At the optB88-vdW//r2SCAN+rVV10 level, the reaction [C4H12NSi]* + Mo(NMe2)4 → NMe2* + [C4H12NSi]Mo(NMe2)3* (Mo(NMe2)4 = tetrakis(dimethylamido)molybdenum) at a full inhibitor layer of bis(dimethylamino)dimethylsilane (bound by SiMe2(NMe2)2 → SiC4H12N* + C2H6N*; 1.3 per nm²) on bare W(110) slab (1.48 nm² surface unit cell) (remark: not checked against measurements; from a constrained structure, not a true saddle) shows a transition-state energy referenced to the reactants at infinite separation of 3.02 eV and an activation barrier from the adsorbed state of 3.86 eV. According to optB88-vdW//r2SCAN+rVV10, the reaction N-H* + MoCl5 → N-MoCl4* + HCl at a full inhibitor layer of pivalic acid (bound by tBuCOOH + NH2* → C5H9O2* + NH3; 3.4 per nm²) on amorphous Si3N4 with 4.3 NH2 and 4.3 NH per nm² (1.16 nm² cell) (remark: not checked against measurements; from a constrained structure, not a true saddle; its edge-sharing tetrahedra may be unusually reactive; one patch of a glass that a learned potential made; the slab has a lower form) has a transition-state energy referenced to the reactants at infinite separation of 5.06 eV, an activation barrier from the adsorbed state of 5.75 eV and a TS energy on the inhibited surface relative to that on the uninhibited surface, each at its best site of 6.08 eV. At the r2SCAN on r2SCAN+rVV10 geometries level, the reaction Si-O + H2S → Si-SH + H-O of one molecule with one Si-O bond in SiO2 in the amorphous state (at a typical Si–O–Si linkage of 142°, breaking bond 1.62 Å, target Si bonded to 4 O, leaving O to 2 Si) (remark: barely checked against measurements; a learned potential made the glass; probably about 0.2 eV too low, to judge by coupled cluster on molecules) shows a transition-state energy relative to the gas-phase molecule and pristine glass of 2.38 eV and an ETS − E(lowest state of the molecule beside the bond) of 2.40 eV. According to PBE0-D3(BJ) on r2SCAN+rVV10 geometries, the reaction Si-C + HCl → Si-Cl + H-C of one molecule with one Si-C bond in hydrogenated amorphous silicon carbon nitride (SiCN:H) with 39 at.% H (model composition Si36N22C28H54) (attack on one representative Si center with 1 H, 1 N and 2 C neighbors, breaking its 1.85 Å bond to C with 1 H and 3 Si neighbors at 106°, 110° and 116° to that bond) (remark: barely checked against measurements; the glass is a bond-switching model; probably about 0.2 eV too low, to judge by coupled cluster on molecules; the highest of 2 saddles) has a transition-state energy relative to the gas-phase molecule and pristine glass of 2.04 eV and an ETS − E(lowest state of the molecule beside the bond) of 2.28 eV. According to optB88-vdW//r2SCAN+rVV10, the reaction HfCl4 → HfCl3* + Cl* at a full inhibitor layer of bis(dimethylamino)dimethylsilane (bound by SiMe2(NMe2)2 → SiC6H17N2* + ½ H2; 1.9 per nm²) on bare Ru(0001) slab (1.57 nm² surface unit cell) (remark: not checked against measurements; an unconfirmed saddle; the inhibitors move aside, over an unknown barrier) has a transition-state energy referenced to the reactants at infinite separation of -0.40 eV, an activation barrier from the adsorbed state of 0.46 eV and a TS energy on the inhibited surface relative to that on the uninhibited surface, each at its best site of 1.85 eV. At the optB88-vdW//r2SCAN+rVV10 level, the reaction Ru(tmm)(CO)3 → Ru(tmm)(CO)2* + CO (Ru(tmm)(CO)3 = tricarbonyl(trimethylenemethane)ruthenium) at a full inhibitor layer of ethanol (bound by EtOH + OH* → C2H5O* + H2O; 5.4 per nm²) on amorphous Al2O3 with 7.2 OH per nm² (1.11 nm² cell) (remark: not checked against measurements; from a constrained structure, not a true saddle; one patch of a glass that a learned potential made; the slab has a lower form) shows a transition-state energy referenced to the reactants at infinite separation of 4.28 eV, an activation barrier from the adsorbed state of 5.03 eV and a TS energy on the inhibited surface relative to that on the uninhibited surface, each at its best site of 3.71 eV. According to r2SCAN+rVV10, the reaction [C2H3O2]* + AlMe2(OiPr) → Me* + [C2H3O2]AlMe(OiPr)* (AlMe2(OiPr) = isopropoxodimethylaluminium) at a full inhibitor layer of acetic acid (bound by AcOH → C2H3O2* + ½ H2; 6.7 per nm²) on bare Cu(111) slab (1.48 nm² surface unit cell) (remark: not checked against measurements; from a constrained structure, not a true saddle) has a transition-state energy referenced to the reactants at infinite separation of -0.16 eV and an activation barrier from the adsorbed state of 0.63 eV. At the r2SCAN+rVV10 level, the reaction Si-N + HF → Si-F + H-N of one molecule with one Si-N bond in Si4O5N2 in the amorphous state (cleavage of one typical 1.73 Å bond between the attacked Si (bonded to 2 O, 2 N) and N (bonded to 3 Si, at 131° and 131° to the cleaved bond)) (remark: barely checked against measurements; a learned potential made the glass; probably about 0.2 eV too low, to judge by coupled cluster on molecules; the highest of 2 saddles; the attacked bond doesn't fully break; a higher saddle may lie on the way) shows a transition-state energy relative to the gas-phase molecule and pristine glass of 0.75 eV and an ETS − E(lowest state of the molecule beside the bond) of 1.28 eV. At the optB88-vdW//r2SCAN+rVV10 level, the reaction HfCl4 → HfCl3* + Cl* at a full inhibitor layer of (dimethylamino)trimethylsilane (bound by SiMe3(NMe2) + H* → SiC3H9* + C2H7N; 2.5 per nm²) on amorphous HfO2 with 6.7 OH per 100 Å² of surface (1.19 nm² surface unit cell) (remark: not checked against measurements; a higher saddle may lie on the way; from a constrained structure, not a true saddle; one patch of a glass that a learned potential made) shows a transition-state energy referenced to the reactants at infinite separation of -0.86 eV, an activation barrier from the adsorbed state of 0.27 eV and a TS energy on the inhibited surface relative to that on the uninhibited surface, each at its best site of 1.14 eV. At the rev-vdW-DF2//r2SCAN+rVV10 level, the reaction NH3(g) → NH2* + H* (dissociative adsorption; NH2 goes to the Si adatom and H to the Si rest atom) at an adatom and the nearest rest atom (bare Si and bare Si) on clean Si(111)-2×2 with adatoms (1.54 nm² surface cell) (remark: r2SCAN+rVV10 missed its lab check on barriers; a spin crossing wasn't calculated) shows an E(TS) − E(separated reactants) of -0.27 eV and a reverse barrier height of 1.59 eV. According to RPBE//r2SCAN+rVV10, the reaction BuCHCH2 → C6H11* + H* (by C-H scission, on the surface's metal atoms; BuCHCH2 = 1-hexene) on bare TiN(100) surface (1.16 nm² surface unit cell) (remark: r2SCAN+rVV10 missed its lab check on barriers) has a transition-state energy referenced to the reactants at infinite separation of 1.91 eV.